Calculated properties

rutile TiO2, (110) film strained 25% of the way to the lattice of WO2, space group Imma, the ideal rutile cell's axes a ≤ b, single domain at 0 K and fixed strain by DFT-LDA (remark: the same calculation in r2SCAN+rVV10 missed its lab check; undoped rutile TiO2 comes out much too soft) => avg. static dielectric constant κ 177, through-thickness static relative permittivity 116, static εr (E ∥ a) 140, b-axis static dielectric constant 140, static relative permittivity along the c axis 250
perovskite SrTiO₃ with 1 Ti replaced by Hf in a supercell of 4 formula units, (111) film at -2% biaxial strain, space group P1, pseudocubic axes a ≤ b ≤ c, single domain at 0 K and fixed strain by DFT (PBEsol) (remark: the same calculation in r2SCAN+rVV10 missed its lab check; a very soft mode makes the permittivity uncertain normal to the film; for one orientation of the dopants; the cell is polar, so this may be a frozen ferroelectric's response; omits the quantum motion that keeps real SrTiO3 non-polar) => avg. static dielectric constant κ 286, through-thickness static relative permittivity 401, static εr (E ∥ a) 378, b-axis static dielectric constant 422, static relative permittivity along the c axis 58.3
anatase TiO₂ supercell of 16 formula units with 1 Be and 2 Ta substituting for Ti, energetically most favorable arrangement found, stress-free cell (P1), referred to ideal anatase axes with a ≤ b, mechanically clamped single-domain response at 0 K by DFT (PBEsol) (remark: the same calculation in r2SCAN+rVV10 missed its lab check; the cell is polar, so this may be a frozen ferroelectric's response) => avg. static dielectric constant κ 50.0, static εr (E ∥ a) 56.6, b-axis static dielectric constant 67.6, static relative permittivity along the c axis 25.8
tetragonal (P42/nmc) HfO₂ co-doped with 12.5 at.% Gd and 12.5 at.% Nb (cation basis), zero pressure, one Hf₂₄Gd₄Nb₄O₆₄ SQS by hybrid DFT (HSE06) (remark: the same calculation in r2SCAN+rVV10 missed its lab check; the tetragonal cell is distorted, and is tetragonal only on average) => ⟨ε^S⟩, static relative permittivity 36.9, smallest principal static relative permittivity, strain-clamped 22.6, intermediate principal value of the clamped static dielectric tensor 40.4, highest principal component of the static clamped-strain permittivity 47.6
charge-compensated Y-doped tetragonal HfO₂ (P42/nmc) with Y on 6.25% of cation sites and vacancies on 1.56% of O sites, lattice-matched to the polar phase's (001) plane under +2% biaxial strain, own minimum-energy orientation, cation disorder from a single Hf₃₀Y₂O₆₃ SQS by DFT (r2SCAN) (remark: the same calculation in r2SCAN+rVV10 missed its lab check; the tetragonal cell is distorted, and is tetragonal only on average) => ⟨ε^S⟩, static relative permittivity 26.4, static εzz at fixed strain, z along the film normal and the fourfold axis normal to z 27.3, smallest principal static relative permittivity, strain-clamped 17.1, intermediate principal value of the clamped static dielectric tensor 27.0, highest principal component of the static clamped-strain permittivity 35.2
Sr-doped m-HfO₂ (P21/c), 6.25 cat% Sr, with 3.12% compensating O vacancies, lattice-matched to the polar phase's (111) plane under 0% biaxial strain, own minimum-energy orientation, cation disorder from a single Hf₃₀Sr₂O₆₂ SQS by DFT (PBEsol) (remark: not checked against measurements; the monoclinic phase is strongly distorted) => ⟨ε^S⟩, static relative permittivity 23.4, static permittivity normal to the film at fixed strain, with its long axis at about 55° to the film's normal, its twofold axis at about 55° to the film's normal and the normal within its acute angle 20.0, average high-frequency dielectric constant ε∞ 4.82, smallest principal static relative permittivity, strain-clamped 17.6, intermediate principal value of the clamped static dielectric tensor 22.2, highest principal component of the static clamped-strain permittivity 30.6
Ba-doped polar orthorhombic Hf₀.₅Zr₀.₅O₂ (Pca2₁) with Ba on 3.12% of cation sites and charge-compensating vacancies on 1.56% of O sites, (001) film, equibiaxial strain 0%, one SQS realization, cell contents Zr₁₆Hf₁₅BaO₆₃ by DFT-LDA (remark: not checked against measurements) => ⟨ε^S⟩, static relative permittivity 23.1, static dielectric constant perpendicular to the film plane at constant strain 24.3, average high-frequency dielectric constant ε∞ 5.31, ε11^S (static, a = long axis) 20.5, static dielectric constant along b at fixed strain 24.6, static k value along the polar c axis at fixed strain 24.3
Al-doped polar orthorhombic HfO₂ (Pca2₁) with Al on 18.8% of cation sites and charge-compensating vacancies on 4.69% of O sites, zero pressure, one Hf₂₆Al₆O₆₁ SQS by DFT (r2SCAN) (remark: the polar phase is strongly distorted; the cell is held, and may deform if free) => ⟨ε^S⟩, static relative permittivity 35.7, ε11^S (static, a = long axis) 20.1, static dielectric constant along b at fixed strain 27.2, static k value along the polar c axis at fixed strain 59.7